{"formula": "hydroxylated monoclinic HfO₂ (1̄11) facet with 2.3 terminal OH and 2.3 μ-OH groups per nm²", "case": "surface Hf atom (bonded to 6 O, and to O of the adsorbate; 1.9 Å below the adsorbate-free surface's top heavy atom) beside intact adsorbed N2O, at a coverage of 0.76/nm²", "xc": "HSE06 ΔSCF on r2SCAN+rVV10 geometries", "remark": "its lab check passed, but had no case like this; less sure for a transition metal in a compound", "Hf 4f7/2 binding energy shift relative to the substrate peak [eV]": 0.23}